Computed values

PBE+D3 predicts that HgZnTe2 (space group P3m1) (remark: doubtful: it includes the strain energy of another functional's geometry) has a formation energy of -0.25 eV per atom.
PET-MAD-S 1.6 (machine-learned potential) gives ordered Sn0.375Si0.625 (space group Cm) a formation energy of 0.22 eV per atom.
MACE-MPA-0 (machine-learned potential) gives CoNiAl2 (space group P4/mmm) a formation energy of -0.63 eV per atom.
rSCAN gives ordered LiZn0.75Cd0.25As (space group P-43m) (remark: doubtful: it includes the strain energy of another functional's geometry) a formation energy of -0.60 eV per atom.
PET-OMat-S (machine-learned potential) gives ordered In0.8Ga0.2P (space group R3m) a formation energy of -0.25 eV per atom.
revPBE predicts that rutile MoO2 (space group P42/mnm) (remark: doubtful: it includes the strain energy of another functional's geometry) has a formation energy of -1.68 eV per atom. Experimentally, it has a formation enthalpy of -130 kcal/mol (tetragonal, TiO2 type, 298 K).
PW91 predicts that ordered Hg0.375Zn0.625Se (space group Pm) has a formation energy of -0.53 eV per atom.
PET-OMAD-S (machine-learned potential) gives ordered Al0.75Ga0.25P0.25Sb0.75 (space group Amm2) a formation energy of -0.15 eV per atom.